When an ordered monolayer of the phosphonic acid C11H26NO3P (R-PO(OH)2 → RPO3H* + ½ H2, R = 11-aminoundecyl) on bare Ag(111) surface (packing density 3.97 molecules/nm², 2 per supercell) is calculated with rev-vdW-DF2 (remark: this kind of calculation missed its lab check; such changes were mostly too negative), the WF shift vs. uncoated substrate is -1.09 eV.
We ran BEEF-vdW on rev-vdW-DF2 geometries on an ordered monolayer of the amine C4H11N (R-NH2 → RNH2*, R = butyl) on bare RuO2(110) surface (packing density 2.55 molecules/nm², 1 per supercell) (remark: this kind of calculation missed its lab check; r2SCAN+rVV10's magnetism here may be an artefact; such changes were mostly too negative; without spin, though the layer may be magnetic) and found that its WF shift vs. uncoated substrate is -1.77 eV.
We ran r2SCAN+rVV10 on rev-vdW-DF2 geometries on an ordered monolayer of the sulfonic acid C6H6O3S (R-SO3H → RSO3* + H*, R = phenyl, H* on a surface anion) on bare rutile SnO2(110) (3.11 molecules per nm², 2 per cell) (remark: this kind of calculation missed its lab check; sensitive to the slab's thickness; such changes were mostly too negative) and found that its change in work function after coating, taken as the vacuum-level step with band bending neglected is -1.64 eV.
We ran rev-vdW-DF2 on an ordered monolayer of the sulfonic acid C12H26O3S (R-SO3H → RSO3* + ½ H2, R = dodecyl) on bare Pt(111) surface (packing density 5 molecules/nm², 1 per supercell) (remark: this kind of calculation missed its lab check; such changes were mostly too negative; includes a rearrangement of the surface) and found that its WF shift vs. uncoated substrate is -2.48 eV.
When an ordered monolayer of the carboxylic acid C12H22O2 (R-COOH → RCOO* + H*, R = undec-10-enyl, H* on a surface anion) on bare AlN(10-10) surface (packing density 2.59 molecules/nm², 2 per supercell) is calculated with BEEF-vdW on rev-vdW-DF2 geometries (remark: this kind of calculation missed its lab check; such changes were mostly too negative), the change in work function after coating, taken as the vacuum-level step with band bending neglected is -1.11 eV.
We ran rev-vdW-DF2 on an ordered monolayer of the thiol C11H25NS (R-SH → RS* + ½ H2, R = 11-aminoundecyl) on bare NiAl(110) surface (packing density 4.33 molecules/nm², 1 per supercell) (remark: this kind of calculation missed its lab check; such changes were mostly too negative) and found that its WF shift vs. uncoated substrate is -2.49 eV.
We ran r2SCAN+rVV10 on rev-vdW-DF2 geometries on an ordered monolayer of the thiol C8H18S (R-SH → RS* + ½ H2, R = octyl) on bare RuAl(110) (5.32 molecules per nm², 2 per cell) (remark: this kind of calculation missed its lab check; r2SCAN+rVV10's magnetism here may be an artefact; such changes were mostly too negative) and found that its WF shift vs. uncoated substrate is -1.43 eV.
When an ordered monolayer of the carboxylic acid C7H6O2 (R-COOH → RCOO* + H*, R = phenyl, H* on a surface anion) on uncovered (110) surface of TiO2 with the rutile structure (packing density 2.61 molecules/nm², 1 per supercell) is calculated with r2SCAN+rVV10 on rev-vdW-DF2 geometries (remark: this kind of calculation missed its lab check; sensitive to the slab's thickness; such changes were mostly too negative), the change in work function after coating, taken as the vacuum-level step with band bending neglected is -1.86 eV.